First-principles data

[r²SCAN+U] UVO5 (Pbcm, #57): magnetization M = 0.00 Bohr magnetons per atom
[r²SCAN+rVV10] RaSrTi2O6 (Pm-3m, #221): magnetization M = 0.00 Bohr magnetons per atom
[r²SCAN+U] Cs15KLi16Co7O28(CO4) (P1, #1): magnetization M = 0.07 Bohr magnetons per atom
[DFT (PBEsol)] Sc2Ti11Mo8Pt3B24 (Pmmm, #47): magnetization M = 0.00 Bohr magnetons per atom
[DFT (r2SCAN)] Pr2VO4(AsO4) (I-4m2, #119) (remark: 4f moments left out): magnetization M = 0.00 Bohr magnetons per atom
[DFT (r2SCAN)] Cu3ZnGa2Si5AsP12 (P1): magnetization M = 0.00 Bohr magnetons per atom
[DFT (r2SCAN)] Zn8TeSe4S3 (P3m1, #156): magnetization M = 0.00 Bohr magnetons per atom
[r²SCAN+rVV10] Hf3Te (P4/nmm, #129): magnetization M = 0.00 Bohr magnetons per atom